Computed values

compound; case; theory; remark; shift of the vacuum level by the adsorbate (relative to the adsorbate-free surface) [eV]
dried a-SiO2 with strained, exposed Si atoms and 1.4 free OH groups per nm²; intact adsorbed NEt3, 0.69 nm⁻² coverage; r2SCAN on r2SCAN+rVV10 geometries; "one small patch, and a learned potential made the glass; the surface is metastable, as it has a lower form"; -1.16